[B2GP-PLYP-D3(BJ)//ωB97X-D3(BJ)] reaction IrF(CO)(g) → IrF(g) + CO(g) (remark: not checked against measurements; includes a large, rough spin-orbit shift): bond dissociation energy (BDE) at 0 K = 2.96 eV
[r2SCAN] amorphous In2O3, In atom (bonded to 5 O; to 6 O without the defect; 2.99 Å from the defect) at interstitial H (charge -1; as a hydroxyl; nearest metals In at 2.6 Å, In at 2.7 Å, In at 2.8 Å, In at 2.9 Å and In at 3.0 Å) (remark: not checked against measurements; a learned potential made the glass; metals trap two of the electrons, and in HSE06 such forms are almost never as stable as charge +1; includes a lasting rearrangement of the glass; without the cell's charged background, about 0.2 eV higher per unit of positive charge; with the core hole its sign may differ): In 1s XPS binding energy shift (initial-state approximation) referenced to the mean of all In sites in the defect-free film = -0.42 eV, initial-state In 1s core-level binding energy shift relative to the same atom in the defect-free structure = -0.06 eV
[HSE06 (partly with r2SCAN force constants) + T-matrix and Boltzmann transport] β-Si₃N₄ (P6₃/m), point defect Alᵢ, charge +3, defect conc. 1E20 cm-3, w/o free-carrier scattering (remark: the same calculation in r2SCAN missed its lab check on dopants that give free carriers; the defect's scattering is probably a little low; this method makes the pure crystal's conductivity far too high): in-plane (⊥ c) lattice thermal conductivity at 300 K = 84.3 W/mK, c-axis lattice thermal conductivity κL at 300 K = 174 W/mK
[PBEsol on HSE06 geometries] 4H-SiC (P63mc), C on Si's site next to interstitial H, 4H polytype, charge 0, spin 1/2, on the hexagonal site of Si, about Cs symmetry, nucleus: Si with 4 C at 1.88 to 1.90 Å, 2.62 Å from the atom with the most spin, mean of 2 alike: net unpaired spin inside the atomic Voronoi polyhedron = 0.038 electrons
[PBE0-D3(BJ)] gas-phase reaction Ge(NMe2)4 + H2S → Ge(NMe2)3(SH) + HNMe2: size of the imaginary frequency along the reaction coordinate at the transition state = 66 cm⁻¹, breaking S-H bond length in the transition state = 2.116 Å, breaking Ge-N bond length in the transition state = 2.096 Å, transition-state N-H bond length (bond being formed) = 1.042 Å, transition-state Ge-S bond length (bond being formed) = 2.822 Å
[LAK on r2SCAN geometries] amorphous In-Ga-Zn oxide (In:Ga:Zn = 3:1:2), O atom (bonded to 1 In, 1 Ga and 1 Zn; 2.93 Å from the defect) at an O vacancy holding one H (charge -1; as H on metal; the missing O was bonded to 3 In; nearest metals In at 1.5 Å, In at 2.2 Å, Ga at 2.5 Å, In at 2.7 Å and In at 3.5 Å) (remark: such values missed their lab check; a learned potential made the glass; it may ionize in a larger cell; metals trap two of the electrons, and in HSE06 such forms are almost never as stable as charge +1; includes a lasting rearrangement of the glass; the sign means little, as η is near 1): ¹⁷O NMR quadrupolar coupling parameter C_Q = -3.35 MHz
[r2SCAN] CdTe (F-43m), decohesion between adjacent (111) planes, cleaved between atomic layers 2.84 Å apart, one surface Cd-terminated and the other Te-terminated (remark: may depend on the slab's thickness): unrelaxed cleavage energy at full separation = 1.600 J m-2
[PBE0-D3(BJ)//ωB97X-D3(BJ)] the gas-phase ion-pair formation e⁻ + As2H4 → AsH2⁺ + AsH2⁻ + e⁻, parent molecule: diarsane (remark: not checked against measurements): thermochemical threshold at 0 K = 10.40 eV
[RPBE//rev-vdW-DF2] Ni(CH₃N(CH₂)CH₂CH₂N(CH₃)CH₃)* → Ni* + CH₃N(CH₂)CH₂CH₂N(CH₃)CH₃* on Ni/Si-terminated NiSi(111) (remark: the surface itself rearranges): activation energy from the adsorbed reactant = 0.96 eV
[LAK + Boltzmann transport] CsCl-type RuSi(110) capped with a thin melt-quenched Al₂O₃ layer, 52 atoms/nm² layer, averaged over 2 samples, 96 Å² surface cell (remark: the same calculation in r2SCAN missed its lab check on pure metals; a learned potential made the layer; a wider cell would probably scatter more): 1 − p, with p the Fuchs specularity parameter (0 for specular reflection) = 0.477, resistivity increase due to surface scattering times film thickness, per surface, for thick films, averaged over the direction of current flow = 15.43 μΩ cm nm, thickness-normalized surface resistivity contribution, Δρ·t per surface, thick film, [001] current direction = 14.46 μΩ cm nm, thickness-normalized surface resistivity contribution, Δρ·t per surface, thick film, [1-10] current direction = 16.42 μΩ cm nm
[r2SCAN-D4//ωB97X-D3(BJ)] O⁻ production by DEA to gas-phase TaO(OH)₂ with Ta(OH)₂ as the neutral fragment (remark: not checked against measurements; a ground state's spin is unsure): thermochemical threshold at 0 K = 6.58 eV
[r2SCAN] In-Ga-Zn oxide (amorphous, 3:2:1 metal atomic ratio), O atom (bonded to 1 In, 1 Ga and 1 Zn; 3.78 Å from the defect) at an O vacancy (charge 0; the missing O was bonded to 2 In and 1 Zn; nearest metals In at 1.6 Å, In at 2.3 Å, Ga at 2.8 Å, Zn at 2.9 Å and Ga at 3.4 Å) (remark: not checked against measurements; a learned potential made the glass; with the core hole its sign may differ): O 1s XPS binding energy shift (initial-state approximation) referenced to the mean of all O sites in the defect-free film = -0.87 eV, initial-state O 1s core-level binding energy shift relative to the same atom in the defect-free structure = 0.01 eV
[r2SCAN ΔSCF] amorphous In-Zn-O with In:Zn = 1:3, O atom (neighbours In at 2.10 Å (which has 5 O), Zn at 2.14 Å (4 O), In at 2.16 Å (5 O), In at 2.20 Å (6 O); 2.87 Å from the defect) at an O vacancy holding one H (charge +1; as H on metal; the missing O was bonded to 2 In and 2 Zn; nearest metals In at 2.1 Å, Zn at 2.2 Å, In at 2.5 Å, Zn at 2.7 Å and Zn at 2.7 Å) (remark: not checked against measurements; a learned potential made the glass; without the cell's charged background, about 0.2 eV higher per unit of positive charge): O 1s core-level binding energy shift relative to the O average in the defect-free film = 0.18 eV
[r2SCAN] Hf₀.₅Zr₀.₅O₂ (polar orthorhombic Pca2₁) doped with Y on 6.25% of the cation sublattice and charge-balanced by vacancies on 1.56% of O sites, biaxially strained (-3%) (001) film, single Hf₁₅Zr₁₅Y₂O₆₃ SQS, coherent polarization reversal through the tetragonal structure (remark: not checked against measurements): polarization reversal barrier = 49.2 meV per formula unit, E_reversed − E_initial (dopants fixed in place) = 19.6 meV per formula unit, Ps = ΔP/2 along the c axis = 55.8 μC cm⁻²
[HSE06 (relaxed in HSE06)] interstitial O in amorphous Ga-Zn-O with an Ga/Zn atomic ratio of 5/1, site optimized at q = 0 to a peroxide unit, with Ga neighbors 1.93 and 1.95 Å from one O and 2.02 and 2.04 Å from the other (remark: a learned potential made the glass; not checked against measurements, and a related check on crystals missed; the RPA puts such levels lower in energy; one site in one model; includes a lasting rearrangement of the glass): (2−/0) transition level below the conduction band = 1.77 eV
[rev-vdW-DF2] *CH₂CHCHCH₂ + *O → *CH₂CHCHCH + *OH on Ru(0001) (remark: this method missed its lab check): activation barrier from reactants adsorbed at infinite separation = 1.46 eV
[PBEsol] interstitial N at the Σ3 (111)[1-10] symmetric tilt grain boundary in bcc Mo, one N atom per 0.17 nm² of boundary, pulled along its normal at 0 K with the lateral lattice held, 30-site bicrystal 4.5 Å across at its narrowest with boundaries 14 Å apart, strain counted from the clean bicrystal's length, tension positive (remark: not fully relaxed; a rearranged structure's, as it has already given way in part): tensile stress at 21.75% strain = 25.7 GPa, tensile stress at 22.5% strain = 24.8 GPa, tensile stress at 24% strain = 26.0 GPa
[ωB97X-D3(BJ)] gaseous FeO(OH)⁻, quintet, anion of: hydroxooxoiron: Fe partial atomic charge (Hirshfeld) = 0.11 e, Hirshfeld atomic charge of the terminal O on the Fe centre = -0.69 e, charge on the hydroxy group from Hirshfeld population analysis = -0.43 e, Hirshfeld spin density on Fe = 3.60, Hirshfeld spin population on the terminal O atom bonded to the central Fe = 0.31, Hirshfeld Nα − Nβ for the hydroxo ligand = 0.09
[r2SCAN] tausonite (SrTiO₃), point defect Sb_Ti: nearest-neighbour distance dNN of Sb (neighbour: O), charge +1 = 1.95 Å, Sb dopant offset from the lattice site at q = +1 = 0.00 Å
[DD-PBE0 on HSE06 geometries] InGaZnO₄ (P2/m), (Al_Ga + Fᵢ) complex, Ga and Zn ordered in rows, charge +2, spin 3/2, about C1 symmetry, nucleus: Al with 5 O at 1.82 to 1.96 Å and 1 F at 1.84 Å, part of the defect, 1.96 Å from the atom with the most spin: aluminum-27 nuclear quadrupole coupling eQV_zz/h = 7.83 MHz, net unpaired spin inside the atomic Voronoi polyhedron = -0.008 electrons
[r2SCAN] IrAl (Pm-3m), iron on an aluminum site at an antiphase domain boundary lying on (110), shift vector 1/2[1-11], laterally offset from the ideal fault structure: magnetic moment of Fe at the site nearest the fault plane = 3.31 Bohr magnetons, magnetic moment of Fe far from the fault = 3.27 Bohr magnetons
[HSE06 on r2SCAN+rVV10 geometries] substitutional aluminum at the Zr site in the 180° polarization domain wall lying on (010) in Pca2_1 ZrO₂, DW type: locally Pbca with tetragonal pattern inverted and no polar-layer offset, charge: -1, defect position in nonpolar parent cell: (0, 0, 0), DW area per defect: 54 Å² (remark: not checked against measurements; uncorrected for its images' field, which can attract the wall): Eb to the domain wall (positive if attractive) = 0.001 eV, magnitude of the energy change of the defect from one domain to the other = 0.037 eV
[LC-ωPBE-D3(BJ)/SMD//B3LYP-D4] Si–O bond cleavage in SiF₃-OSiH₃ (a cluster model of SiO₂) by aqueous F⁻ in the presence of NH₄⁺, associative route in 1 M pre-associated etchant with 3 extra explicit solvent waters (remark: this method missed its lab check): ΔG‡ at 25 °C (maximum rise in G from the reactants or any prior minimum) = 35.2 kJ/mol, decadic logarithm of the Eyring–Polanyi rate per bond in s⁻¹ at 25 °C with the pre-formed etchant complex at 1 mol dm⁻³ = 6.6
[ωB97X-D3(BJ)] gaseous SnF3(OH)⁻, doublet, anion of: trifluoro(hydroxo)tin: Sn partial atomic charge (Hirshfeld) = 0.45 e, least positive fluorine partial atomic charge (Hirshfeld) = -0.40 e, most positive stockholder (Hirshfeld) charge of any F atom = -0.36 e, charge on the hydroxy group from Hirshfeld population analysis = -0.30 e, Hirshfeld spin density on Sn = 0.62, min. Hirshfeld spin on one F atom = 0.05
[scalar-relativistic LDA] isolated Mg⁰–Pb⁰ atom pair, lowest electronic state found, relative to the separated-atom limit (remark: not checked against measurements; lacks spin-orbit coupling, which matters here): interatomic potential energy U(r) at r = 1 Å = 127.4 eV, interatomic potential energy U(r) at r = 1.1 Å = 82.35 eV, interatomic potential energy U(r) at r = 1.2 Å = 54.28 eV, interatomic potential energy U(r) at r = 1.3 Å = 36.32 eV, interatomic potential energy U(r) at r = 1.4 Å = 24.63 eV, interatomic potential energy U(r) at r = 1.5 Å = 16.79 eV
[ωB97M-V//ωB97X-D3(BJ)] the gas-phase ion-pair formation e⁻ + AlH2(tBu) → AlH2⁻ + tBu⁺ + e⁻ (remark: not checked against measurements): thermochemical threshold at 0 K = 8.47 eV
[HSE06 on r2SCAN geometries] In-Ga-Zn oxide (amorphous, 1:1:2 metal atomic ratio), interstitial H (charge 0; as H on metal; nearest metals Zn at 1.7 Å, Zn at 1.7 Å, Ga at 2.7 Å, Zn at 3.1 Å and In at 3.2 Å) (remark: not checked against measurements; a learned potential made the glass; the structure isn't a minimum in HSE06; this form is never the stable one in HSE06): rms width of the whole ESR spectrum from In, Ga and H hyperfine coupling = 13.8 mT, square root of the second central moment of the full EPR spectrum due to In, Ga and H hyperfine interactions without the nucleus contributing most = 6.7 mT, spin delocalization (participation ratio, fraction of the ~160-atom cell) = 0.046
[r2SCAN-D4//ωB97X-D3(BJ)] reaction GaH(AsH₃)(g) → GaH(g) + AsH₃(g) (remark: not checked against measurements): bond dissociation energy (BDE) at 0 K = 0.24 eV
[r2SCAN] V_O near the a-ZrO₂/a-SiO₂ interface, 1.2 Å into the amorphous ZrO2 from interface 1, total charge +2, reaction: H in the O vacancy + H on a nearby anion → the vacancy + H2 (remark: one path at one site in one model; an end point may not be fully relaxed; only H's modes are counted, with one too many at the saddle; not checked against measurements): ΔE_ZPE‡ (forward, H) = -0.070 eV, zero-point energy of the transition state minus that of the reactant state, with deuterium = -0.049 eV, zero-point vibrational energy correction to the reverse activation barrier, ordinary hydrogen (¹H) = 0.092 eV, zero-point contribution to the barrier of the back reaction with deuterium = 0.065 eV, zero-point energy correction to the reaction energy, with hydrogen = -0.162 eV, ZPE correction to ΔE_rxn with D in place of H = -0.114 eV
[r2SCAN on r2SCAN+rVV10 geometries] hydroxylated monoclinic HfO₂ (-111) facet with 2.3 terminal OH and 2.3 μ-OH groups per nm², surface O atom (bonded to H and Hf, and to B of the adsorbate; 0.2 Å above the adsorbate-free surface's top heavy atom) beside reacted B2H6 (rearranged), adsorbate coverage of 0.76 per nm² (remark: other products may be lower): ground-state QTAIM charge of O = -1.41 e, q_Bader(O) with the core hole (hole charge included) = -0.90 e
[PBE0-D3(BJ)//ωB97X-D3(BJ)] gaseous tBu, name: tert-butyl radical (remark: this method's mean absolute error is over its lab check's limit; the ion is at best metastable): EA_adiab = -0.24 eV
[r2SCAN+rVV10] wurtzite Al₀.₇₅Sc₀.₂₅N:O with 12.5% anion-site substitution and 4.17% of cation sites vacant for charge compensation, zero stress, single Al₃₄Sc₁₂N₄₂O₆ SQS, homogeneous polarization switching via the nonpolar h-BN-like phase (remark: this method missed its lab check; real films switch at far lower fields): intrinsic Ec from the steepest slope of the path (forward) = 19.1 MV/cm, intrinsic coercive field from max. dE/dP along the path, backward switching = 15.7 MV/cm